| formula | space group | theory | magnetic anisotropy constant [MJ/m³] | magnetic anisotropy energy [meV per magnetic atom] |
|---|---|---|---|---|
| tetragonal ZnCoLa<sub>2</sub>C | P4/mmm | r²SCAN+SOC | 0.39 | 0.26 |